Computed values

Calculations on Au2SnSb (space group R-3m) with rMS-RPBEl yield a calculated band-gap energy of 0.00 eV.
With hybrid DFT (HSE06), we obtain for Pb₃Sn₂SeTe₄ (space group R3m) (remark: doubtful: it includes the strain energy of another functional's geometry) a formation energy from the elements of -0.41 eV atom⁻¹.
Calculations on Pb2ZnSn3Se6 (space group C2/m) (on the lattice of Pb2CdSn3Se6) with DFT (r2SCAN) yield a calculated band-gap energy of 0.42 eV.
With hybrid DFT (HSE06), we obtain for CdHgZn₂Se₄ (space group R3m) a calculated band-gap energy of 1.00 eV.
With optB86b-vdW, we obtain for Ba₂Al₃Ge (space group P6̄m2) a calculated band-gap energy of 0.00 eV.
Calculations on VCu (space group Pmma) with vdW-DF yield an electronic DOS in a window of about ±0.2 eV centered on the Fermi energy of 0.871 states/eV per atom and a ⟨vF⟩ of 3.163 10⁵ m/s.
With DFT (r2SCAN), we obtain for LaCuIn₃ (space group I4mm) a product of resistivity and electron mean free path along the c direction of 22.73 10⁻¹⁶ Ω m².
Calculations on WRu₅ (space group P6̄2m) with r²SCAN+SOC yield an electronic DOS in a window of about ±0.2 eV centered on the Fermi energy of 0.743 states/eV per atom.